According to HSE06 hybrid DFT, the Si⁰ → Si²⁺ → O hop of Ge in Si(110)/SiO2 interface model D (entry 25, d_Si-Si = 2.35 Å, θ_Si-O-Si = 134°, strain ε = -0.1%) has a formation energy relative to the atom in crystalline Si of 3.82 eV.